rVV10 run on tetragonal Zn3P2 finished: formation energy per atom = -0.19 eV/atom [experiment: formation enthalpy = -159 kJ/mol (tetragonal, 298 K)]